Q: What does LAK on r2SCAN geometries give for the nearest metal to an H on metal at an O vacancy holding one H (charge -1; with two electrons trapped on metals) in low-density a-InGaZnO<sub>4</sub> model with ρ = 4.75 g·cm⁻³ (remark: such values missed their lab check; a learned potential made the glass; most sites may ionize in a larger cell; some sites include a lasting rearrangement of the glass; most sites are probably less stable than at charge +1)?
A: The ⁷¹Ga nuclear quadrupole coupling constant C_Q (mean absolute value, 17 sites with Ga in that position) is 16.8 MHz, the lowest gallium-71 quadrupolar coupling magnitude C_Q across 17 sites where the atom is gallium is 7.8 MHz, the largest magnitude of the ⁷¹Ga quadrupole coupling constant C_Q over 17 sites where the metal is Ga is 30.2 MHz and the 1σ scatter in the magnitude of C_Q(⁷¹Ga) over 17 sites occupied by Ga is 7.0 MHz.

Task: estimate the LAK on r2SCAN geometries result for a metal with a share of the trapped electrons at an O vacancy holding one H (charge -1; with two electrons trapped on metals) in amorphous In-Ga-Zn oxide (In:Ga:Zn = 5:1:6) (remark: such values missed their lab check; a learned potential made the glass; most sites may ionize in a larger cell; most sites are probably less stable than at charge +1).
Answer: largest magnitude of the ⁷¹Ga quadrupole coupling constant C_Q over 5 sites where the metal is Ga 50.4 MHz and 1σ scatter in the magnitude of C_Q(⁷¹Ga) over 5 sites occupied by Ga 13.9 MHz

Q: What does LAK on r2SCAN geometries give for a metal with a share of the trapped electrons at interstitial H (charge -1; with two electrons trapped on metals) in amorphous InGaZnO_x (In/Ga/Zn molar ratio 1/1/4) (remark: such values missed their lab check; a learned potential made the glass; most sites may ionize in a larger cell; some sites aren't minima in HSE06; some sites include a lasting rearrangement of the glass; most sites are probably less stable than at charge +1)?
A: The ⁷¹Ga nuclear quadrupole coupling constant C_Q (mean absolute value, 5 sites with Ga in that position) is 23.5 MHz, the lowest gallium-71 quadrupolar coupling magnitude C_Q across 5 sites where the atom is gallium is 11.8 MHz, the largest magnitude of the ⁷¹Ga quadrupole coupling constant C_Q over 5 sites where the metal is Ga is 37.0 MHz and the 1σ scatter in the magnitude of C_Q(⁷¹Ga) over 5 sites occupied by Ga is 10.0 MHz.

Q: What does HSE06 on r2SCAN geometries give for a metal with a share of the trapped electrons at an O vacancy (charge 0) in amorphous InGaZnO_x (In/Ga/Zn molar ratio 1/4/1) (remark: such values missed their lab check; a learned potential made the glass; some sites include a lasting rearrangement of the glass)?
A: The largest magnitude of the ⁷¹Ga quadrupole coupling constant C_Q over 44 sites where the metal is Ga is 36.1 MHz, the 1σ scatter in the magnitude of C_Q(⁷¹Ga) over 44 sites occupied by Ga is 6.7 MHz, the average magnitude of ⁷¹Ga C_Q in GaO_3 environments (34 sites) is 23.7 MHz and the average magnitude of ⁷¹Ga C_Q in GaO_4 environments (10 sites) is 15.1 MHz.

Task: estimate the DFT-r2SCAN result for the nearest metal to an H on metal at an O vacancy holding two H (charge 0) in amorphous In-Ga-Zn oxide (In:Ga:Zn = 1:3:6) (remark: such values missed their lab check; a learned potential made the glass; some sites include a lasting rearrangement of the glass).
Answer: ⁷¹Ga nuclear quadrupole coupling constant C_Q (mean absolute value, 7 sites with Ga in that position) 18.7 MHz, lowest gallium-71 quadrupolar coupling magnitude C_Q across 7 sites where the atom is gallium 8.4 MHz, largest magnitude of the ⁷¹Ga quadrupole coupling constant C_Q over 7 sites where the metal is Ga 30.8 MHz and 1σ scatter in the magnitude of C_Q(⁷¹Ga) over 7 sites occupied by Ga 8.2 MHz

Q: What does DFT-r2SCAN give for the nearest metal to an H on metal at an O vacancy holding two H (charge 0) in a-InGaO (In:Ga = 1:2) (remark: such values missed their lab check; a learned potential made the glass; some sites include a lasting rearrangement of the glass)?
A: The ⁷¹Ga nuclear quadrupole coupling constant C_Q (mean absolute value, 15 sites with Ga in that position) is 28.9 MHz, the lowest gallium-71 quadrupolar coupling magnitude C_Q across 15 sites where the atom is gallium is 16.3 MHz, the largest magnitude of the ⁷¹Ga quadrupole coupling constant C_Q over 15 sites where the metal is Ga is 42.9 MHz, the 1σ scatter in the magnitude of C_Q(⁷¹Ga) over 15 sites occupied by Ga is 8.6 MHz, the average absolute C_Q of ⁷¹Ga, 6 sites with 3 O and 1 H neighbours is 30.2 MHz and the average absolute C_Q of ⁷¹Ga, 9 sites with 4 O and 1 H neighbours is 28.0 MHz.

Q: What does LAK on r2SCAN geometries give for a metal with a share of the trapped electrons at interstitial H (charge -1; with two electrons trapped on metals) in a-InGaO (In:Ga = 3:1) (remark: such values missed their lab check; a learned potential made the glass; some sites may ionize in a larger cell; some sites aren't minima in HSE06; some sites include a lasting rearrangement of the glass; most sites are probably less stable than at charge +1)?
A: The ⁷¹Ga nuclear quadrupole coupling constant C_Q (mean absolute value, 8 sites with Ga in that position) is 17.1 MHz, the lowest gallium-71 quadrupolar coupling magnitude C_Q across 8 sites where the atom is gallium is 14.0 MHz, the largest magnitude of the ⁷¹Ga quadrupole coupling constant C_Q over 8 sites where the metal is Ga is 22.5 MHz and the 1σ scatter in the magnitude of C_Q(⁷¹Ga) over 8 sites occupied by Ga is 3.2 MHz.

Q: What does DFT-r2SCAN give for the nearest metal to an H on metal at interstitial H (charge -1) in amorphous In-Ga oxide (In:Ga = 1:5) (remark: such values missed their lab check; a learned potential made the glass; some sites include a lasting rearrangement of the glass; most sites probably have a lower form)?
A: The ⁷¹Ga nuclear quadrupole coupling constant C_Q (mean absolute value, 29 sites with Ga in that position) is 22.8 MHz, the lowest gallium-71 quadrupolar coupling magnitude C_Q across 29 sites where the atom is gallium is 6.3 MHz, the largest magnitude of the ⁷¹Ga quadrupole coupling constant C_Q over 29 sites where the metal is Ga is 35.9 MHz, the 1σ scatter in the magnitude of C_Q(⁷¹Ga) over 29 sites occupied by Ga is 9.7 MHz, the average absolute C_Q of ⁷¹Ga, 14 sites with 3 O and 1 H neighbours is 25.6 MHz and the average absolute C_Q of ⁷¹Ga, 11 sites with 4 O and 1 H neighbours is 21.8 MHz.

Q: What does LAK on r2SCAN geometries give for the nearest metal to an H on metal at an O vacancy holding one H (charge -1; with two electrons trapped on metals) in amorphous InGaZnO_x (In/Ga/Zn molar ratio 3/2/1) (remark: such values missed their lab check; a learned potential made the glass; most sites may ionize in a larger cell; some sites include a lasting rearrangement of the glass; most sites are probably less stable than at charge +1)?
A: The largest magnitude of the ⁷¹Ga quadrupole coupling constant C_Q over 15 sites where the metal is Ga is 37.8 MHz, the 1σ scatter in the magnitude of C_Q(⁷¹Ga) over 15 sites occupied by Ga is 7.6 MHz, the average absolute C_Q of ⁷¹Ga, 7 sites with 3 O and 1 H neighbours is 22.7 MHz and the average absolute C_Q of ⁷¹Ga, 8 sites with 4 O and 1 H neighbours is 20.8 MHz.

Task: estimate the DFT-r2SCAN result for the nearest metal to an H on metal at an O vacancy holding two H (charge 0) in a-GaZnO (Ga:Zn = 1:1) (remark: such values missed their lab check; a learned potential made the glass; some sites include a lasting rearrangement of the glass).
Answer: largest magnitude of the ⁷¹Ga quadrupole coupling constant C_Q over 9 sites where the metal is Ga 32.4 MHz, 1σ scatter in the magnitude of C_Q(⁷¹Ga) over 9 sites occupied by Ga 7.3 MHz, average absolute C_Q of ⁷¹Ga, 6 sites with 3 O and 1 H neighbours 20.4 MHz and average absolute C_Q of ⁷¹Ga, 3 sites with 4 O and 1 H neighbours 19.2 MHz